Within a tunnelling model on HSE06 + spin-orbit coupling, an amorphous Ti₀.₅₀Si₀.₅₀ contact on Si (sample 8) with P in place of the Si atom at site 13 in the film (adjacent to 6 Ti and 1 Si) is found to have a log10 of the specific contact resistance in Ω cm² of -9.01.